DFT results

AlEt3 adsorbed on amorphous SiO2 with 4.1 Si-CH3 per nm², molecular adsorption, coverage 0.69 nm⁻²
functional: RPBE-D3//r2SCAN+rVV10
remark: not checked against measurements; one small patch, and a learned potential made the glass; counts from the monomer, though the vapour can be largely dimers; at best metastable, as a reacted form is lower in r2SCAN+rVV10
E_ads (negative for stable adsorption): -0.86 eV

atomic H adsorbed on Si(111), with one CH3 on each top Si atom, coverage of 0.87 nm⁻²
functional: HSE06-D3//r2SCAN+rVV10
remark: not checked against measurements; the gap nearly closes, so it's sensitive to the cell and method; at best metastable, as a reacted form is lower in r2SCAN+rVV10; a bond of the surface opens
E_ads (negative for stable adsorption): -0.33 eV
E(adsorbate/surface) − E(surface) − ½E(H2): 1.93 eV

TaF5 adsorbed on fluorinated α-Al2O3(0001), with 15.3 bridging F per nm², coverage 0.73 per nm², intact
functional: RPBE-D3//r2SCAN+rVV10
remark: not checked against measurements; counts from the monomer, though the vapour can be largely dimers
E_ads (negative for stable adsorption): -0.20 eV

Ru(EtCp)2 adsorbed on amorphous HfO2 with 6.7 OH per nm², molecular adsorption, coverage 0.84 nm⁻²
functional: RPBE-D3//r2SCAN+rVV10
remark: not checked against measurements; one small patch, and a learned potential made the glass
E_ads (negative for stable adsorption): -1.44 eV

N2H4 adsorbed on Br-precovered Mo(110) with 3.6 Br atoms per nm², 1.12 nm² surface supercell
functional: r2SCAN+rVV10//rev-vdW-DF2
remark: the same calculation in rev-vdW-DF2 missed its lab check on clean surfaces
adsorption energy (negative values indicate binding): -1.87 eV
weakening of adsorption relative to the clean surface (positive if weaker): 0.01 eV

BuPO3H2 adsorbed on Ru(0001), with a quarter layer of O in hcp hollows (2×2), molecular adsorption, coverage 0.57 nm⁻²
functional: vdW-DF2
remark: not checked against measurements
E_ads (negative for stable adsorption): -1.68 eV

CF3COOH on amorphous Si3N4 bearing NH2 and NH at 4.3 and 4.3 per nm², respectively, molecular adsorption, coverage 0.86 nm⁻²
functional: ωB97M-V//r2SCAN+rVV10
remark: not checked against measurements; one small patch, and a learned potential made the glass; the surface is metastable, as it has a lower form; at best metastable, as a reacted form is lower in r2SCAN+rVV10
E_ads (negative for stable adsorption): -0.95 eV